Crystal & System & Theory & Remark & C 1s CLS w.r.t. C coordinated to 3 H and 1 N in the free CpZr(NMe2)3 molecule [eV] \\
\hline
(101) surface of α-cristobalite SiO$_2$ with a single-silanol density of 4.9 nm⁻² & C atom (in C9H17N2Zr; bonded to 3 H and N; one of 4 alike) of the adsorbed product of the step O-H* + ZrCp(NMe2)3 → O-Zr(C5H5)(NMe2)2* + HNMe2, coverage 0.61 per nm² & PBEsol ΔSCF on r2SCAN+rVV10 geometries & not checked against measurements; the product may have lower forms & 0.28 \\